isolated slab with 2 metal-atom layers built from bulk ferroelectric Pca21 HfO2 in the (001) orientation, c as the polar axis, 1 O²⁻ taken from the negative surface and placed on the positive one per 1×2 cell of area 52 Å², polarity that of the as-cut slab by PBEsol on r2SCAN+rVV10 geometries (remark: not checked against measurements; the film left that phase as it relaxed, and what it became depends on the search; rough, as the bare film leaves this phase) => surface charge-pair formation energy E_f with respect to the clean film (per pair, negative when favoured) -1.033 eV
a free-standing (0001) film of 6 cation layers cut from wurtzite (P63mc) ZnO, 2×2 cell, with 4 × (F⁻ added on the positive face and H⁺ added on the negative face) per 36 Å² cell by LDA on r2SCAN+rVV10 geometries (remark: not checked against measurements; the relaxation didn't fully converge; unsure, as the film's gap is nearly or fully closed in r2SCAN+rVV10; without spin, though a triplet is lower in r2SCAN+rVV10; includes the effect of the field from its faces' net charge; the bare film is only metastable) => formation energy per pair of surface charges from the clean film and HF (negative when energetically favoured) -0.859 eV
a free-standing (001) film of 4 cation layers cut from tetragonal (P42/nmc) Hf0.5Zr0.5O2, indexed on a 3.6 × 3.6 × 5.2 Å cell, Hf and Zr in alternate planes, with 2 H2O taken up on each face per 26 Å² cell by PBEsol on r2SCAN+rVV10 geometries (remark: the same calculation in r2SCAN+rVV10 missed its lab check; the bare film is only metastable; it may have no barrier to the lower form; only metastable) => ΔE_ads per H2O vs. the bare slab (exothermic if negative) -1.208 eV
isolated slab with 6 metal-atom layers built from bulk ferroelectric Pca21 ZrO2 in the (001) orientation, polar axis c, each side gains 1 NH3 for every 27 Å² cell, face names follow the film's polarization when cut by LDA on r2SCAN+rVV10 geometries (remark: not checked against measurements; the film left that phase as it relaxed, and what it became depends on the search; rough, as the bare film leaves this phase) => ΔE_ads per NH3 vs. the bare slab (exothermic if negative) -1.718 eV